Computed values

| compound | case | theory | remark | result |
|---|---|---|---|---|
| bare m-HfO2(001) surface | Cl atom (in Cl3Ti; bonded to Ti) of reacted TiCl4 (split into Cl3Ti (on Hf and O) and Cl (on Hf)), adsorbate coverage of 0.95 per nm² | r2SCAN ΔSCF on r2SCAN+rVV10 geometries | its lab check passed, but had no case like this; the surface is metastable, as it has a lower form; other products may be lower | core-level Cl 2p3/2 binding energy (from the vacuum level of the adsorbate-free surface, calibrated to one measured line) 204.39 eV |
| clean (111) surface of rhodium | Cl atom (bonded to Al, and to Rh of the surface; one of 2 alike) of intact adsorbed AlCl3, adsorbate coverage of 1.01 per nm² | PBEsol ΔSCF on r2SCAN+rVV10 geometries | its lab check passed, but had no case like this; at best metastable, as a reacted form is lower | core-level Cl 2p3/2 binding energy (from the Fermi level, calibrated to one measured line) 198.52 eV |
| (111)-oriented CoSi2 with a bare surface ending in the atomic planes Si, Co, Si | Cl atom (bonded to Hf, and to Si of the surface; one of 2 alike) of intact adsorbed HfCl4, adsorbate coverage of 0.91 per nm² | RPBE ΔSCF on r2SCAN+rVV10 geometries | its lab check passed, but had no case like this; at best metastable, as a reacted form is lower | core-level Cl 2p3/2 binding energy (from the Fermi level, calibrated to one measured line) 198.81 eV |
| bare (110) face of RuAl | Cl atom (bonded to Al and 2 Ru of the surface; one of 3 alike) of reacted Si2Cl6 (split into Cl3Si2 (on Ru) and 3 × Cl (on Al and Ru)), adsorbate coverage of 1.00 per nm² | RPBE ΔSCF on r2SCAN+rVV10 geometries | its lab check passed, but had no case like this; other products may be lower | core-level Cl 2p3/2 binding energy (from the Fermi level, calibrated to one measured line) 199.03 eV |
| clean Ge(100)-p(2×2) with buckled dimers | Cl atom (bonded to Hf, and to Ge of the surface) of intact adsorbed HfCl4, adsorbate coverage of 0.78 per nm² | r2SCAN ΔSCF on r2SCAN+rVV10 geometries | its lab check passed, but had no case like this | core-level Cl 2p3/2 binding energy (from the vacuum level of the adsorbate-free surface, calibrated to one measured line) 204.09 eV |
| Si(100)-(2×1), with one Cl on each dimer atom | surface Cl atom (bonded to Si; 1.7 Å below the adsorbate-free surface's top heavy atom) beside intact adsorbed RuO4, coverage 0.85 per nm² | HSE06 ΔSCF on r2SCAN+rVV10 geometries | its lab check passed, but had no case like this; at best metastable, as a reacted form is lower; a bond of the surface opens | core-level Cl 2p3/2 binding energy (from the vacuum level of the adsorbate-free surface, calibrated to one measured line) 204.73 eV |
| bare Cu(111) | Cl atom (in ClH2Si; bonded to Si) of reacted SiH3Cl (split into ClH2Si (on Cu) and H (on Cu)), coverage 1.14 per nm² | PBEsol ΔSCF on r2SCAN+rVV10 geometries | its lab check passed, but had no case like this; other products may be lower | core-level Cl 2p3/2 binding energy (from the Fermi level, calibrated to one measured line) 198.87 eV |
| clean (111) surface of iridium | Cl atom (bonded to 3 Ir of the surface) of reacted SiCl2 (split into ClSi (on Ir) and Cl (on Ir)), adsorbate coverage of 0.98 per nm² | RPBE ΔSCF on r2SCAN+rVV10 geometries | its lab check passed, but had no case like this; other products may be lower | core-level Cl 2p3/2 binding energy (from the Fermi level, calibrated to one measured line) 198.81 eV |
| bare (10-10)-oriented β-Si3N4 surface | Cl atom (in Cl2Hf; bonded to Hf, and to Si of the surface) of reacted HfCl4 (split into Cl2Hf (on N and Si) and 2 × Cl (on Si)), adsorbate coverage of 0.76 per nm² | PBEsol ΔSCF on r2SCAN+rVV10 geometries | its lab check passed, but had no case like this; other products may be lower | core-level Cl 2p3/2 binding energy (from the vacuum level of the adsorbate-free surface, calibrated to one measured line) 206.36 eV |
| bare Ru(0001) | Cl atom (in Cl3Ti; bonded to Ti, and to 2 Ru of the surface) of the adsorbed product of the step TiCl4 → TiCl3* + Cl*, coverage 0.99 per nm² | r2SCAN ΔSCF on r2SCAN+rVV10 geometries | its lab check passed, but had no case like this; the product may have lower forms | core-level Cl 2p3/2 binding energy (from the Fermi level, calibrated to one measured line) 199.14 eV |
| clean (0001) surface of cobalt | Cl atom (in ClMoO2; bonded to Mo, and to Co of the surface) of reacted MoO2Cl2 (split into ClMoO2 (on Co) and Cl (on Co)), adsorbate coverage of 1.19 per nm² | RPBE ΔSCF on r2SCAN+rVV10 geometries | its lab check passed, but had no case like this; other products may be lower | core-level Cl 2p3/2 binding energy (from the Fermi level, calibrated to one measured line) 198.82 eV |
| amorphous InGaZnO4 with 6.9 OH per nm² | Cl atom (bonded to Si, and to In of the surface) of intact adsorbed Si2Cl6, coverage 0.86 per nm² | PBEsol ΔSCF on r2SCAN+rVV10 geometries | its lab check passed, but had no case like this; one small patch, and a learned potential made the glass; the surface is metastable, as it has a lower form; at best metastable, as a reacted form is lower; a bond of the surface opens | core-level Cl 2p3/2 binding energy (from the vacuum level of the adsorbate-free surface, calibrated to one measured line) 204.54 eV |
| hydroxyl-covered monoclinic ZrO2(-111) with a bridging OH density of 4.5 × 10¹⁴ cm⁻² | Cl atom (in Cl2HHfO; bonded to Hf, and to Zr of the surface) of the adsorbed product of the step O-HfCl3* + H2O → O-HfCl2(OH)* + HCl (earlier: HfCl4 binds at O-H and loses Cl as HCl), adsorbate coverage of 0.75 per nm² | PBEsol ΔSCF on r2SCAN+rVV10 geometries | its lab check passed, but had no case like this; the product may have lower forms | core-level Cl 2p3/2 binding energy (from the vacuum level of the adsorbate-free surface, calibrated to one measured line) 203.57 eV |
| clean (110) surface of molybdenum | Cl atom (bonded to Mo, and to 3 Mo of the surface; one of 2 alike) of intact adsorbed MoCl5, adsorbate coverage of 0.89 per nm² | PBEsol ΔSCF on r2SCAN+rVV10 geometries | its lab check passed, but had no case like this; may be in another magnetic state; at best metastable, as a reacted form is lower | core-level Cl 2p3/2 binding energy (from the Fermi level, calibrated to one measured line) 199.54 eV |
| α-cristobalite SiO2 (101) with silanol number αOH = 4.9 nm⁻² (single silanols) | Cl atom (in CH3AlCl; bonded to Al; accepting an H bond from O) of the adsorbed product of the step O-H* + AlMe2Cl → O-AlMeCl* + CH4, adsorbate coverage of 0.61 per nm² | r2SCAN ΔSCF on r2SCAN+rVV10 geometries | its lab check passed, but had no case like this; the product may have lower forms | core-level Cl 2p3/2 binding energy (from the vacuum level of the adsorbate-free surface, calibrated to one measured line) 204.86 eV |
| clean, distorted cubic TaN(100) surface | Cl atom (bonded to Ta of the surface; one of 4 alike) of reacted SiCl4 (split into Si (on N) and 4 × Cl (on Ta)), adsorbate coverage of 0.65 per nm² | PBEsol ΔSCF on r2SCAN+rVV10 geometries | its lab check passed, but had no case like this; the thin slab distorts; the surface is metastable, as it has a lower form; the slab is probably too thin, so it may be 0.4 eV off; other products may be lower | core-level Cl 2p3/2 binding energy (from the Fermi level, calibrated to one measured line) 198.86 eV |
| a-Al2O3 (7.2 OH/nm²) | Cl atom (bonded to Hf; accepting an H bond from O) of intact adsorbed HfCp2Cl2, adsorbate coverage of 0.90 per nm² | HSE06 ΔSCF on r2SCAN+rVV10 geometries | its lab check passed, but had no case like this; one small patch, and a learned potential made the glass; the surface is metastable, as it has a lower form | core-level Cl 2p3/2 binding energy (from the vacuum level of the adsorbate-free surface, calibrated to one measured line) 203.05 eV |
| gaseous arsenic trichloride (AsCl3) | Cl atom (bonded to As; one of 3 alike), isolated molecule | HSE06 ΔSCF on r2SCAN+rVV10 geometries | its lab check passed, but lacked some of these elements | core-level Cl 2p3/2 binding energy (from the vacuum level, calibrated to one measured line) 206.03 eV; core-level Cl 2p3/2 binding-energy shift (relative to Cl bonded to H in gaseous HCl) -1.36 eV |
| bare NiAl(110) | Cl atom (in CH3Cl2Si; bonded to Si; one of 2 alike) of reacted SiMeCl3 (split into CH3Cl2Si (on Ni) and Cl (on Al and Ni)), coverage 1.08 per nm² | PBEsol ΔSCF on r2SCAN+rVV10 geometries | its lab check passed, but had no case like this; other products may be lower | core-level Cl 2p3/2 binding energy (from the Fermi level, calibrated to one measured line) 199.19 eV |
| clean (110) surface of tungsten | Cl atom (in Cl2Si; bonded to Si, and to W of the surface) of reacted Si2Cl6 (split into ClSi (on W), Cl2Si (on W) and 3 × Cl (on W)), adsorbate coverage of 0.88 per nm² | RPBE ΔSCF on r2SCAN+rVV10 geometries | its lab check passed, but had no case like this; other products may be lower | core-level Cl 2p3/2 binding energy (from the Fermi level, calibrated to one measured line) 198.62 eV |
| bare (010) surface of NiSi (space group Pnma, b < a and b < c) | Cl atom (in Cl3Si; bonded to Si; one of 2 alike) of reacted SiCl4 (split into Cl3Si (on Ni and Si) and Cl (on Si)), adsorbate coverage of 0.89 per nm² | PBEsol ΔSCF on r2SCAN+rVV10 geometries | its lab check passed, but had no case like this; the thin slab distorts; the surface is metastable, as it has a lower form; other products may be lower | core-level Cl 2p3/2 binding energy (from the Fermi level, calibrated to one measured line) 199.57 eV |
| gaseous niobium pentachloride (NbCl5) | Cl atom (bonded to Nb; Cl-Nb 2.32 Å; one of 2 alike), isolated molecule | RPBE ΔSCF on r2SCAN+rVV10 geometries | its lab check passed, but lacked some of these elements | core-level Cl 2p3/2 binding energy (from the vacuum level, calibrated to one measured line) 205.34 eV; core-level Cl 2p3/2 binding-energy shift (relative to Cl bonded to H in gaseous HCl) -2.05 eV |
| bare (100) face of TiN | Cl atom (bonded to Ti of the surface) of reacted Si(nPr)Cl3 (split into C3H7Cl2Si (on Ti) and Cl (on Ti)), adsorbate coverage of 0.86 per nm² | PBEsol ΔSCF on r2SCAN+rVV10 geometries | its lab check passed, but had no case like this; other products may be lower | core-level Cl 2p3/2 binding energy (from the Fermi level, calibrated to one measured line) 198.05 eV |
| Si0.5Ge0.5(100)-(2×1), with one H on each dimer atom | Cl atom (in Cl3Hf; bonded to Hf; one of 3 alike) of the adsorbed product of the step Si-H* + HfCl4 → Si-HfCl3* + HCl, coverage 0.82 per nm² | r2SCAN ΔSCF on r2SCAN+rVV10 geometries | its lab check passed, but had no case like this; one random arrangement of the alloy; the product may have lower forms | core-level Cl 2p3/2 binding energy (from the vacuum level of the adsorbate-free surface, calibrated to one measured line) 204.32 eV |